Simulation summary

At the DFT (r2SCAN) level, NaAuC2N2 (R-3) (-0.5% biaxial strain in the (0001) plane) (remark: doubtful) shows a hole mass (harmonic mean over directions) of 0.405 m_e.

At the AM05 level, defect chalcopyrite zinc thiogallate (biaxially strained by -1% in the (001) plane) shows a hole mass (harmonic mean over directions) of 0.450 m_e, an energy relative to the unstrained cell of 0.957 meV/atom and a mean in-plane stress, positive in tension of -0.702 GPa.

According to DFT-PBE, Pb₃ZnS₂Se₂ (I4/mmm) (remark: doubtful: the gap is so narrow that the bands may be inverted) has a hole mass (harmonic mean over directions) of 0.167 m_e.

At the DFT-PBEsol level, SnSi₆C₇ (R3m) (uniaxially strained by -1.5% along [0001]) shows a hole mass (harmonic mean over directions) of 0.628 m_e, an energy relative to the unstrained cell of 3.948 meV/atom and a uniaxial stress, positive in tension of -7.551 GPa.

According to optB88-vdW, ordered Sn₀.₅Si₀.₅O₂ (C2) (remark: doubtful) has a hole mass (harmonic mean over directions) of 7.090 m_e.

According to DFT-PBEsol, InGa₂AlO₆ (Cm) (remark: doubtful) has a hole mass (harmonic mean over directions) of 3.760 m_e.

According to DFT (r2SCAN), a freestanding sheet of stannous oxide (uniaxial Δa/a0 = +1.5%, with a the shortest lattice vector) has a hole mass (harmonic mean over directions) of 4.045 m_e, an energy relative to the unstrained cell of -0.039 meV/atom and a uniaxial stress, positive in tension of 0.014 N/m.

According to DFT (r2SCAN), BeY₂P₂S (P6̄m2) has a hole mass (harmonic mean over directions) of 0.510 m_e.

At the DFT-PBE level, SnZnO₂ (P3m1) shows a hole mass (harmonic mean over directions) of 0.789 m_e.

At the TPSS level, Sr2PbTi3O9 (P4/mmm) (remark: doubtful) shows a hole mass (harmonic mean over directions) of 1.417 m_e.

At the LAK level, α-quartz silicon dioxide (P3₂21) (biaxially strained by -0.5% in the (0001) plane) (remark: doubtful) shows a hole mass (harmonic mean over directions) of 3.273 m_e.

At the DFT (r2SCAN) level, GaAl₂Sb₃ (I4̄m2) (uniaxially strained by -0.5% along [001]) shows a hole mass (harmonic mean over directions) of 0.155 m_e.

According to DFT-PBEsol, HfZr3O8 (Cm) (remark: doubtful) has a hole mass (harmonic mean over directions) of 3.668 m_e.

According to LAK, Si2C3 (I-4m2) (+2.4% uniaxial strain along [001]) has a hole mass (harmonic mean over directions) of 0.527 m_e, an energy relative to the unstrained cell of 7.808 meV/atom and a uniaxial stress, positive in tension of 11.31 GPa.

According to r²SCAN+rVV10, SBr (Aea2) (remark: doubtful) has a hole mass (harmonic mean over directions) of 1.151 m_e.

At the mBJ level, K₂LiSb (Cmcm) shows a hole mass (harmonic mean over directions) of 2.276 m_e.

According to AM05, BaAg₂ZrTe₄ (Cmm2) (+1% axial strain along [010] at fixed cross-section) has a hole mass (harmonic mean over directions) of 0.586 m_e.

At the vdW-DF-cx level, SnGe₂O₆ (C2) (remark: doubtful) shows a hole mass (harmonic mean over directions) of 5.001 m_e.

At the DFT-PBEsol level, YLuTa₂O₈ (P2) shows a hole mass (harmonic mean over directions) of 1.893 m_e.

At the rev-vdW-DF2 level, ZrPtS₄ (P2/m) (+1.5% biaxial strain in (100), no Poisson relaxation) shows a hole mass (harmonic mean over directions) of 0.605 m_e, an energy relative to the unstrained cell of 3.983 meV/atom and a mean in-plane stress, positive in tension of 2.171 GPa.

At the PBE+U level, Hg2Zn6S7Se (P3m1) shows a hole mass (harmonic mean over directions) of 0.523 m_e.

According to DFT (r2SCAN), 2H-aluminium phosphide has a hole mass (harmonic mean over directions) of 0.474 m_e, a shear modulus (Hill average) of 50.61 GPa, a Young's modulus (Hill average) of 128.1 GPa, an elastic constant C11 of 165.6 GPa and an elastic constant C12 of 61.76 GPa.

At the DFT (r2SCAN) level, LaYAl₂O₆ (I4̄2m) (uniaxially strained by -1.5% along [001]) (remark: doubtful) shows a hole mass (harmonic mean over directions) of 2.225 m_e.

At the DFT (LDA) level, ordered W₀.₅Mo₀.₅O₂ (P6̄m2) (-3% biaxial strain in (0001), no Poisson relaxation) shows a hole mass (harmonic mean over directions) of 0.505 m_e, an energy relative to the unstrained cell of 50.19 meV/atom and a mean in-plane stress, positive in tension of -25.57 GPa.